When a neutral F vacancy (site 1 of 3) in SrCrF5 [C2/c] (28-atom cell) is calculated with r2SCAN+rVV10, the computed widest gap near the Fermi level is 1.037 eV and the computed gap between filled and empty levels is 1.016 eV.

When the (001) surface plane of HfTiN [C2/m] (t_film = 4.8 Å) is calculated with DFT (r2SCAN), the work function is 3.94 eV.